Simulation summary

r2SCAN-D4//ωB97X-D3(BJ) predicts that gaseous Y(EtCp) (name: (ethylcyclopentadienyl)yttrium) (remark: not checked against measurements; a ground state's spin is unsure) has a vertical ionization energy of 5.04 eV, a first adiabatic ionization energy (cation relaxes to a rearranged structure) of 4.74 eV, an EA_v of 0.82 eV and an EA (adiabatic) of 0.89 eV.
r2SCAN-D4//ωB97X-D3(BJ) predicts that gaseous MnCl(CO)4 (name: tetracarbonylchloromanganese) (remark: not checked against measurements; the double hybrid and the other functionals disagree) has a vertical ionization energy of 9.00 eV.
B2GP-PLYP-D3(BJ)//ωB97X-D3(BJ) predicts that gaseous NbCl5(NH3) (name: amminepentachloroniobium) (remark: not checked against measurements) has a vertical ionization energy of 10.52 eV, an IE_ad of 9.66 eV, an EA_v of 2.42 eV, an EA (adiabatic) of 2.77 eV and a negative-ion vertical detachment energy of 2.97 eV.
r2SCAN-D4//ωB97X-D3(BJ) gives gaseous AlH(OEt) (name: ethoxohydridoaluminium) (remark: not checked against measurements) a vertical ionization energy of 7.73 eV, an IE_ad of 6.91 eV, an EA_v of 0.63 eV, an EA (adiabatic) of 1.00 eV and a negative-ion vertical detachment energy of 1.34 eV.
CCSD(T)//ωB97X-D3(BJ) gives gaseous Ta(NMe2) (name: (dimethylamido)tantalum) (remark: not checked against measurements; not a one-electron transition, so may not be a spectrum's first strong band) a vertical ionization energy of 6.69 eV.
PBE0-D3(BJ)//ωB97X-D3(BJ) predicts that gaseous SnCl2I (name: dichloroiodotin) (remark: not checked against measurements) has a vertical ionization energy of 9.03 eV, an IE_ad of 8.31 eV and an EA (adiabatic) of 3.91 eV.
ωB97M-V//ωB97X-D3(BJ) predicts that gaseous Ru(CO)3(NH3) (name: amminetricarbonylruthenium) (remark: not checked against measurements) has a vertical ionization energy of 7.34 eV, an IE_ad of 6.46 eV, an EA_v of 0.25 eV, an EA (adiabatic) of 0.52 eV and a negative-ion vertical detachment energy of 1.13 eV.
PBE0-D3(BJ)//ωB97X-D3(BJ) gives gaseous ClO3F (name: fluorotrioxochlorine) (remark: not checked against measurements) a vertical ionization energy of 12.99 eV, an IE_ad of 12.77 eV, an EA (adiabatic) of 2.70 eV and a negative-ion vertical detachment energy of 4.72 eV.
ωB97M-V//ωB97X-D3(BJ) predicts that gaseous Al(CF3)3 (name: tris(trifluoromethyl)aluminium) has a vertical ionization energy of 11.95 eV.
PBE0-D3(BJ)//ωB97X-D3(BJ) predicts that gaseous InMeCl2 (name: dichloro(methyl)indium) (remark: not checked against measurements) has a vertical ionization energy of 10.42 eV, an IE_ad of 9.77 eV, an EA_v of 0.33 eV, an EA (adiabatic) of 1.61 eV and a negative-ion vertical detachment energy of 2.59 eV.
r2SCAN-D4//ωB97X-D3(BJ) gives gaseous Sb(OMe) (name: methoxoantimony) (remark: not checked against measurements) a vertical ionization energy of 7.92 eV, an IE_ad of 7.77 eV, an EA_v of 0.99 eV, an EA (adiabatic) of 1.11 eV and a negative-ion vertical detachment energy of 1.15 eV.
CCSD(T)//ωB97X-D3(BJ) gives gaseous C2F (name: fluoroethynyl radical) (remark: not checked against measurements) a vertical ionization energy of 11.53 eV, an EA_v of 3.12 eV and a negative-ion vertical detachment energy of 3.54 eV.